r2SCAN gives Lu₂MgS₄ thiospinel a strongest infrared line wavenumber of 190 1/cm, an IR intensity of the most intense mode of 1816 km/mol, a sum of IR intensities of 3103 km/mol and a wavenumber of the highest-lying longitudinal polar phonon of 369 1/cm.
r2SCAN+U and HSE06 predicts that BaLa₂Cr₂O₇ [I4/mmm] has a strongest infrared line wavenumber of 346 1/cm, an IR intensity of the most intense mode of 3443 km/mol, a sum of IR intensities of 11797 km/mol and a wavenumber of the highest-lying longitudinal polar phonon of 693 1/cm.
r2SCAN and HSE06 gives Sr₂AlRuO₆ [Fm3̄m] a strongest infrared line wavenumber of 331 1/cm, an IR intensity of the most intense mode of 7016 km/mol, a sum of IR intensities of 12595 km/mol and a wavenumber of the highest-lying longitudinal polar phonon of 788 1/cm.
r2SCAN and HSE06 gives CuAl₂Si₂O₇F₂ [Pnma] a strongest infrared line wavenumber of 907 1/cm, an IR intensity of the most intense mode of 1766 km/mol, a sum of IR intensities of 9376 km/mol and a wavenumber of the highest-lying longitudinal polar phonon of 1068 1/cm.
r2SCAN predicts that MgIn₂N₂ [R3̄m] has a strongest infrared line wavenumber of 374 1/cm, an IR intensity of the most intense mode of 3735 km/mol, a sum of IR intensities of 6074 km/mol and a wavenumber of the highest-lying longitudinal polar phonon of 547 1/cm.
r2SCAN gives SrY2S4 [Pnma] a strongest infrared line wavenumber of 200 1/cm, an IR intensity of the most intense mode of 1240 km/mol, a sum of IR intensities of 3602 km/mol and a wavenumber of the highest-lying longitudinal polar phonon of 364 1/cm.
r2SCAN+rVV10 and r2SCAN gives LiY(BH₄)₄ [P4̄2m] a strongest infrared line wavenumber of 2355 1/cm, an IR intensity of the most intense mode of 682 km/mol, a sum of IR intensities of 5349 km/mol and a wavenumber of the highest-lying longitudinal polar phonon of 2579 1/cm.
r2SCAN predicts that AgSc(CO₃)₂ [C2/c] has a strongest infrared line wavenumber of 1347 1/cm, an IR intensity of the most intense mode of 2850 km/mol, a sum of IR intensities of 9674 km/mol and a wavenumber of the highest-lying longitudinal polar phonon of 1641 1/cm.
r2SCAN gives Ba5Dy8Zn4O21 [I4/m] a strongest infrared line wavenumber of 326 1/cm, an IR intensity of the most intense mode of 5946 km/mol, a sum of IR intensities of 27752 km/mol and a wavenumber of the highest-lying longitudinal polar phonon of 602 1/cm.
r2SCAN predicts that MgTeO₄ [P2/c] has a strongest infrared line wavenumber of 421 1/cm, an IR intensity of the most intense mode of 693 km/mol, a sum of IR intensities of 3856 km/mol and a wavenumber of the highest-lying longitudinal polar phonon of 852 1/cm.
r2SCAN predicts that Nowotny–Juza LiCdAs has a strongest infrared line wavenumber of 264 1/cm, an IR intensity of the most intense mode of 601 km/mol, a sum of IR intensities of 1060 km/mol and a wavenumber of the highest-lying longitudinal polar phonon of 294 1/cm.
r2SCAN+rVV10 and HSE06 gives C₄H₈Cl₂NpO₃ [C2/c] a strongest infrared line wavenumber of 974 1/cm, an IR intensity of the most intense mode of 656 km/mol, a sum of IR intensities of 2348 km/mol and a wavenumber of the highest-lying longitudinal polar phonon of 3139 1/cm.